Computed values

When Bi_{Sc} (q = 0) in Sc2Sn3Bi [I41/amd, No. 141] (24-atom cell, from the pure elements) is calculated with MACE-MPA-0 (machine-learned potential), the energy of formation is 2.41 eV.
We ran DFT-PBEsol on V_{As} (q = 0) (site 1 of 2) in Ga8P3As3Sb2 [Amm2, No. 38] (32-atom cell, from the pure elements) and found that its energy of formation is 2.49 eV.
We ran optPBE-vdW on V_{Sr} (q = 0) in Sr2RuGa3 [P63/mmc, No. 194] (36-atom cell, from the pure elements) (remark: doubtful: it includes the strain energy of another functional's geometry) and found that its energy of formation is 1.47 eV.
When V_{Pd} (q = 0) (next to 11 Au and 1 Pd) in Pd3Au8 [C2/m, No. 12] (33-atom cell, Au-rich) is calculated with r2SCAN+D3(BJ)-ATM (remark: doubtful: it includes the strain energy of another functional's geometry), the energy of formation is 0.62 eV.
We ran TM on V_{Ag} (q = 0) in Mg4Pt2Ag [R-3m, No. 166] (28-atom cell, from the pure elements) (remark: doubtful: it includes the strain energy of another functional's geometry) and found that its energy of formation is 1.01 eV.
When V_{K} (q = 0) (4-fold site) in K6Fe2O5 [Cm, No. 8] (26-atom cell, from the pure elements) is calculated with DFT-PBEsol (remark: doubtful: a label or description may not fit the structure that was computed), the energy of formation is 0.65 eV.
When V_{In} (q = 0) (site 4 of 4) in In8As7Sb [R3, No. 146] (32-atom cell, from the pure elements) is calculated with MS0 (remark: doubtful: it includes the strain energy of another functional's geometry), the energy of formation is 1.90 eV.
When Al_{Ti} (q = 0) in Hf2Ti2Al3 [Cmmm, No. 65] (28-atom cell, from the pure elements) is calculated with DFT (LDA) (remark: doubtful: it includes the strain energy of another functional's geometry), the energy of formation is 0.62 eV.
We ran DFT-PBEsol on V_{O} (q = 0) (site 2 of 3) in RhPO5 [C2/c, No. 15] (28-atom cell, from the pure elements) and found that its energy of formation is 1.91 eV.
We ran PET-OMat-S (machine-learned potential) on V_{Co} (q = 0) in MnCoNi6 [C2/m, No. 12] (32-atom cell, from the pure elements) and found that its energy of formation is 1.64 eV.
We ran rev-vdW-DF2 on Li_{i} (q = 0) in TaNbW2S8 [P3m1, No. 156] (36-atom cell, from the pure elements) (remark: doubtful: it includes the strain energy of another functional's geometry) and found that its energy of formation is -1.01 eV.
When a neutral Ti vacancy in TiBr2I [Ama2] (32-atom cell, from the pure elements) is calculated with PET-OMat-S (machine-learned potential) (remark: doubtful: it includes the strain energy of another functional's geometry), the energy of formation is 2.27 eV.